[HSE] Li2RbCsTe2 (space group P4mm, No. 99): effective mass of electrons = 0.26 m_0
[r²SCAN] RhMo2Nb3 (space group P4/mmm, No. 123): volume per atom = 16.5 Å³/atom